| crystal | space group | theory | minimum Pt–Sn interatomic distance [Å] | minimum Sr–Pt interatomic distance [Å] |
|---|---|---|---|---|
| intermetallic SrPt2Sn2 | P21/m | DFT-r2SCAN | 2.67 | 3.15 |